First-principles data

compound	space group	system	theory	result
WCuAl2	P4/mmm	-	PET-OMAD-S (machine-learned potential)	volume 14 Å3/atom
RuIn3	P42/mnm	+1% biaxial strain in the (110) plane	optPBE-vdW	volume 24 Å3/atom
Ag2FePbS4	Fmm2	-	r2SCAN	near-Fermi-level density of states (DOS, window half-width ≈ 0.4 eV) 0.416 states/eV per atom; Voigt–Reuss–Hill shear modulus 10.13 GPa; VRH Young's modulus 28.51 GPa; highest Γ-point phonon frequency of the simulation cell 342.0 1/cm; maximum local spin moment 3.444 μ_B; Poisson's ratio (Hill) 0.407
tetraarsenic pentasulfide	P21	-	r2SCAN+D3(BJ)	CBM effective mass 0.80 m0